DFT results

a-Si2N2O surface with 1.7 NH2 nm⁻², 3.4 OH nm⁻² and 3.4 NH nm⁻², reaction O-H* + Si3H8 → O-SiH(SiH3)2* + H2, 1.18 nm² surface unit cell by HSE06-D3(BJ)//r2SCAN+rVV10 (remark: not checked against measurements; its edge-sharing tetrahedra may be unusually reactive; one patch of a glass that a learned potential made; the slab has a lower form) => E(adsorbed products) − E(separated reactants) -1.11 eV, overall reaction energy, separated reactants to separated products -1.13 eV
NiAl (nickel monoaluminide) [Pm-3m], unsupported (110) film with a thickness of 1.82 nm, made, 9 atomic layers thick, top surface covered by an ordered oxygen overlayer at 8.6 atoms nm⁻², T = 300 K, current ∥ [1-10] by PBEsol on rescaled r2SCAN geometries (remark: not checked against measurements) => width-normalized ballistic conductance at ΔE_F = -0.2 eV 12.7 G₀/nm, width-normalized ballistic conductance at ΔE_F = -0.1 eV 13.3 G₀/nm, width-normalized ballistic conductance at ΔE_F = +0.1 eV 13.9 G₀/nm, width-normalized ballistic conductance at ΔE_F = +0.2 eV 13.6 G₀/nm
a-In-Zn-O (cation ratio In:Zn = 1:1), O atom (neighbours Zn at 1.94 Å (which has 3 O), Zn at 2.03 Å (4 O), Zn at 2.04 Å (4 O), In at 2.10 Å (5 O); 1.7 Å from the defect) at an O vacancy (charge +2; the missing O was bonded to 1 In and 3 Zn; nearest metals Zn at 2.0 Å, Zn at 2.2 Å, Zn at 2.5 Å, In at 2.6 Å and Zn at 3.4 Å), 1 eV smearing, energy calibration from the experimental ZnO peak position by r2SCAN with a full core hole (remark: not checked against measurements; a learned potential made the glass) => X-ray absorption cross-section σ at O K-edge peak 1 of 2 1.16 Mb, oxygen K-edge photoabsorption cross section at peak 2 of 2 0.56 Mb
Ca single atom + V_Se(top) + V_Se(bottom), same column, in free-standing 1H-WSe2 monolayer by HSE06+rVV10 on r2SCAN+rVV10 geometries (remark: the same calculation in r2SCAN+rVV10 missed its lab check) => adsorption energy at the most stable site, relative to the isolated atom (positive = bound) 3.05 eV, energy at the penetration transition state, referenced to the free atom 1.02 eV, energy at the most stable site relative to an adatom on the pristine sheet -2.30 eV, relative energy of the pass-through transition state (zero: adatom on pristine sheet) 1.77 eV
(31-43) TB in hcp-Os by PBEsol with spin–orbit coupling + Landauer transport (remark: the same calculation in r2SCAN missed its lab check) => specific resistance 0.966 fΩ m², mean electron reflection probability 54.8 %, Landauer conductance per unit cross-sectional area 0.5672 ×10¹⁵ S/m²
solid Hf(C11H19NSi)Cl2 (C11H19NSi has SMILES CC(C)(C)[N-][Si](C)(C)c1ccc[cH-]1), molecular crystal, space group P-1, 2 formula units per primitive cell, hypothetical packing copied from the Ti analogue, an ordered model of a disordered crystal by PBE0-D4//rev-vdW-DF2 (remark: the same calculation in rev-vdW-DF2 missed its lab check on differences between like compounds) => ΔE_sub (static, no vibrations) 92.4 kJ/mol, ΔH_sub(298 K) estimated as ΔE_static − 2RT 87.4 kJ/mol, D4 London dispersion contribution to the sublimation energy (no vibrations) 95.8 kJ/mol
zb-ZnO:Na,Sc with Na on 4.17% and Sc on 4.17% of cation sites, σ = 0, single SQS configuration, Zn44Na2Sc2O48 by DFT-LDA (remark: not checked against measurements) => a-axis lattice parameter 4.517 Å
W (tungsten) [Im-3m], one helium atom captured by a single vacancy, He coordinated by 14 W by r²SCAN => energy quantum of the softest of the three localised helium vibrations with the host held fixed 61 meV, intermediate ħω of the three localized He modes in a rigid host lattice 61 meV, highest of the three localised-mode energies of helium (frozen host) 61 meV
fluorine ingress at the (0001) face of ruthenium, 1.7 F atoms/nm², from its most stable site on the surface to that 2.15 to 4.3 Å deep by r2SCAN+rVV10 + harmonic transition-state theory on rescaled rev-vdW-DF2 geometries and vibrations (remark: not checked against measurements) => log₁₀(k/s⁻¹) at 200 °C -72.9, log₁₀(k/s⁻¹) at 300 °C -58.2, log₁₀(k/s⁻¹) at 400 °C -47.9
β-silicon nitride, B replacing Si, -1 charge state, excluding phonon scattering by free carriers, isotropic average by HSE06 (partly with r2SCAN force constants) + T-matrix and Boltzmann transport (remark: the same calculation in r2SCAN missed its lab check on dopants that give free carriers; the defect's scattering is probably a little low; this method makes the pure crystal's conductivity far too high) => lattice contribution to the thermal conductivity at room temperature with 1 × 10¹⁷ defects per cm³ 204 W/m·K, phonon thermal conductivity at room temperature and a defect density of 1 × 10¹⁸ cm⁻³ 204 W/m·K, phonon thermal conductivity at room temperature and a defect density of 1 × 10¹⁹ cm⁻³ 199 W/m·K, κ_latt(300 K) at a defect concentration of 1×10²⁰ cm⁻³ 169 W/m·K, κ_ph (T = 300 K, n_def = 1 × 10²¹ cm⁻³) 95.2 W/m·K
antipolar orthorhombic (Pbca) ZrO2 with Y on 6.25% of the cation sites and compensating vacancies on 1.56% of the O sites, clamped to the polar phase's (111) plane at -1% biaxial strain, in its own lowest orientation, one quasi-random Zr30Y2O63 cell by r2SCAN+rVV10 => volume/cation 33.68 Å^3, average in-plane stress (positive = tensile, negative = compressive) -3.4 GPa
Si (silicon), substitutional Cr atom, total spin moment of 2 μB in the 0 charge state and 3 μB in the -1 charge state by HSE (remark: may be a broken-symmetry spin state; such energies were too low in their lab check) => vertical PL energy, conduction band electron captured by the defect at q = 0 0.12 eV, vertical defect-to-conduction-band transition energy, initial charge -1 0.42 eV, vertical emission energy for radiative capture of a hole by the defect in charge state -1 0.72 eV, vertical photoionization energy for hole emission from charge state 0 1.02 eV